DFT results

amorphous In-Ga-O with In:Ga = 2:1, In atom (bonded to 6 O at 2.10 to 2.56 Å), quenched sample no. 3, free of defects by r2SCAN with semicore states (remark: such values missed their lab check, which had only other elements; a learned potential made the glass) => ¹¹⁵In quadrupolar coupling constant C_Q 100 MHz
amorphous In-Zn-O with In:Zn = 2:1, In atom (bonded to 5 O at 2.07 to 2.20 Å), quenched sample no. 5, free of defects by LAK on r2SCAN geometries (remark: such values missed their lab check, which had only other elements; a learned potential made the glass) => ¹¹⁵In quadrupolar coupling constant C_Q 164 MHz
amorphous 10:1:1 indium-gallium-zinc oxide, In atom (bonded to 5 O; 3.65 Å from the defect) at an O vacancy (charge 0; the missing O was bonded to 2 In, 1 Ga and 1 Zn; nearest metals In at 1.4 Å, Ga at 1.7 Å, In at 2.5 Å, Zn at 2.6 Å and In at 3.5 Å) by HSE06 on r2SCAN geometries (remark: such values missed their lab check, which had only other elements; a learned potential made the glass) => ¹¹⁵In quadrupolar coupling constant C_Q 203 MHz